First-principles data

Bi2 I1 N1 O1 (Cccm) by r2SCAN+D4 => formation energy from the elements -0.5 eV per atom